Computed values

## cubic Zr-Ag-Sn compound ZrAg₂Sn (space group Fm3̄m)
DFT (LDA) results
calculated band gap: 0.00 eV